Calculations on an unsupported 5-cation-layer HfO2 (100) slab cleaved from the monoclinic P21/c phase (without adsorbed species) with one-shot HSE06 on r2SCAN+rVV10 orbitals and geometries (remark: not checked against measurements) yield a specific surface energy (mean of both faces) of 2.0 J m-2 and an E − E(bulk monoclinic P21/c) of 693.6 meV per cation.
Calculations on Al(N(CH3)2)2 adsorbed on the Al-terminated Al3Ta(110) surface with rev-vdW-DF2 yield a smallest bond length between Al of the adsorbate and Ta of the surface of 2.58 angstrom, a shortest bond between an Al atom of the adsorbate and an Al atom of the surface of 2.77 angstrom, a smallest bond length between N of the adsorbate and Al of the surface of 2.14 angstrom, a length of the Al–N bond in the adsorbed state of 1.94 angstrom and a length of the C–N bond in the adsorbed state of 1.48 angstrom.
Calculations on a N–Sn defect pair (N_O–Sn_Si) in quartz (silicon dioxide) [P3_221] (charge -1, C1 symmetry, atom: the defect's N, with 1 Si and 1 Sn as neighbours) with r2SCAN yield a maximum eigenvalue of the atom's 3×3 on-site Hessian block (all other atoms frozen) of 52.0 eV/Å², a middle eigenvalue of the on-site force-constant matrix with all other atoms held fixed of 16.6 eV/Å² and a smallest eigenvalue of the on-site force-constant matrix with all other atoms held fixed of 3.04 eV/Å².
With B2GP-PLYP-D3(BJ)//ωB97X-D3(BJ), we obtain for the gas-phase dissociative ionization e⁻ + HfMeF → HfF + CH3⁺ + 2 e⁻ (remark: not checked against measurements; the spin-orbit correction may lower a closed shell slightly too much) a thermodynamic threshold energy at 0 K of 12.68 eV.
With r2SCAN+rVV10, we obtain for the reaction O-H* + AlEt3 → O-AlEt2* + C2H6 (first ligand exchange) on amorphous Ta2O5 with 4.7 OH per nm² (1.27 nm² cell) (remark: one patch of a glass that a learned potential made) an Al-O bond length of the newly formed bond in the product of 1.84 angstrom.
Calculations on Ru(0001) slab, initially bare, with Cl surface coverage of 11.9 atoms per square nanometre (simulation cell with a 0.76 nm² cross-section parallel to the surface) with RPBE//r2SCAN+rVV10 (remark: r2SCAN+rVV10 missed its lab check on level shifts) yield a WF of 5.49 eV and a work function shift with respect to the unmodified surface of 0.69 eV.
Calculations on the reaction Si2H6* → SiH3SiH2* + H* on Rh(111) precovered with 6.0 Cl per nm² (1.01 nm² cell) with rev-vdW-DF2 (remark: the saddle has no imaginary mode on a rigid slab; the saddle is mainly another motion than the bond's breaking) yield a d_TS(Si-H), breaking bond of 1.50 angstrom, a Bader charge on the adsorbate in the transition state (net) of 0.02 e and a ZPE correction to the forward barrier of 0.00 eV.
Calculations on monoclinic P21/c Hf0.5Zr0.5O2 with 6.25% cation-site Ba doping and 3.12% of O sites vacant for charge compensation (epitaxially strained to the (111) plane of the polar phase at +2% biaxial strain, in its own lowest-energy orientation, single Hf15Zr15Ba2O62 SQS) with r2SCAN+rVV10 yield an average volume per cation of 34.21 Å3 and a mean in-plane stress (tensile positive) of -1.7 GPa.